{"formula": "vapor-phase oxidative addition (OA) step PtCl2(CO)2 + HBr → PtHBrCl2(CO)2", "xc": "ωB97X-D3(BJ)", "reaction entropy at 298 K and 1 bar [J/(mol K)]": -131.2, "zero-point contribution to the reaction enthalpy [kJ/mol]": 8.4}
{"formula": "SiF2(CH3)2 + HF → SiF3CH3 + CH4 (gas-phase protonolysis)", "xc": "ωB97X-D3(BJ)", "reaction entropy at 298 K and 1 bar [J/(mol K)]": -9.3, "zero-point contribution to the reaction enthalpy [kJ/mol]": 4.6}
{"formula": "the gas-phase ligand exchange NbCp(CO)4 + AlCl3 → NbCl(CO)4 + AlCpCl2", "xc": "ωB97X-D3(BJ)", "reaction entropy at 298 K and 1 bar [J/(mol K)]": 19.0, "zero-point contribution to the reaction enthalpy [kJ/mol]": -1.3}
{"formula": "gas-phase ligand substitution of the iridium acetylacetonate complex Ir(acac)(CO)2 with BCl3 yielding IrCl(CO)2 and BCl2OC(CH3)(CHC(CH3)(O))", "case": "acac: acetylacetonate", "xc": "ωB97X-D3(BJ)", "reaction entropy at 298 K and 1 bar [J/(mol K)]": 19.6}
{"formula": "the gas-phase protolysis Mo(OH)F5 + H2O → Mo(OH)2F4 + HF", "xc": "ωB97X-D3(BJ)", "reaction entropy at 298 K and 1 bar [J/(mol K)]": -18.8, "zero-point contribution to the reaction enthalpy [kJ/mol]": -0.6}
{"formula": "the gas-phase oxidative addition Mo(EtCp)2 + H2 → MoH2(EtCp)2", "xc": "ωB97X-D3(BJ)", "reaction entropy at 298 K and 1 bar [J/(mol K)]": -140.0, "zero-point contribution to the reaction enthalpy [kJ/mol]": 23.1}
{"formula": "the gas-phase abstraction Ti(CH3)2Cp2 + H → Ti(CH2)(CH3)Cp2 + H2", "xc": "ωB97X-D3(BJ)", "reaction entropy at 298 K and 1 bar [J/(mol K)]": 24.0, "zero-point contribution to the reaction enthalpy [kJ/mol]": -7.6}
{"formula": "the gas-phase oxidative addition RhCl(PF3) + CH3OH → RhH(CH3O)Cl(PF3)", "xc": "ωB97X-D3(BJ)", "reaction entropy at 298 K and 1 bar [J/(mol K)]": -169.0, "zero-point contribution to the reaction enthalpy [kJ/mol]": -1.3}
{"formula": "vapor-phase ligand metathesis of TiH2I2 with BH3 giving TiH3I and BH2I", "xc": "ωB97X-D3(BJ)", "reaction entropy at 298 K and 1 bar [J/(mol K)]": 11.7, "zero-point contribution to the reaction enthalpy [kJ/mol]": -3.7}
{"formula": "vapor-phase ligand metathesis of MoH2Cl3 with AlH3 giving MoH3Cl2 and AlH2Cl", "xc": "ωB97X-D3(BJ)", "reaction entropy at 298 K and 1 bar [J/(mol K)]": 2.3, "zero-point contribution to the reaction enthalpy [kJ/mol]": 7.5}
{"formula": "vapor-phase ligand metathesis of NiHCl with AlH3 giving NiH2 and AlH2Cl", "xc": "ωB97X-D3(BJ)", "remark": "a ground state's spin is unsure", "reaction entropy at 298 K and 1 bar [J/(mol K)]": 1.5, "zero-point contribution to the reaction enthalpy [kJ/mol]": -0.9}
{"formula": "gas-phase addition reaction of MoO2Cl2 with HBr giving MoO(OH)BrCl2", "xc": "ωB97X-D3(BJ)", "reaction entropy at 298 K and 1 bar [J/(mol K)]": -133.5, "zero-point contribution to the reaction enthalpy [kJ/mol]": 13.2}
{"formula": "gas-phase silylation TaH3Cp2 + SiH4 → TaH3(SiH3)Cp + CpH", "xc": "ωB97X-D3(BJ)", "reaction entropy at 298 K and 1 bar [J/(mol K)]": 62.2, "zero-point contribution to the reaction enthalpy [kJ/mol]": -4.6}
{"formula": "the gas-phase protolysis Rh(MeCp)(chd) + N2H4 → Rh(NH2NH)(chd) + MeCpH", "case": "MeCpH: 1-methylcyclopentadiene, chd: 1,3-cyclohexadiene", "xc": "ωB97X-D3(BJ)", "reaction entropy at 298 K and 1 bar [J/(mol K)]": 22.1, "zero-point contribution to the reaction enthalpy [kJ/mol]": -3.1}